cluster of 4 Cu atoms on Si(111) with each top Si atom bonded to one CH3, lowest-energy structure found, unreacted with the surface
functional: GGA-PBEsol
remark: the same calculation in r2SCAN+rVV10 missed its lab check
excess energy per atom relative to the bulk metal: 2.09 eV
per-atom atomization energy of the supported cluster, to free atoms and the bare surface: 1.98 eV
E_frag (2 + 2 atoms, fragments adsorbed): 1.64 eV

5-atom gold nucleus on the clean TiN(100) surface, lowest-energy structure found, unreacted with the surface
functional: r²SCAN+rVV10
remark: this method missed its lab check; a larger cell may hold a lower, longer shape
excess energy per atom relative to the bulk metal: 0.71 eV
per-atom atomization energy of the supported cluster, to free atoms and the bare surface: 3.11 eV
E_frag (3 + 2 atoms, fragments adsorbed): 0.96 eV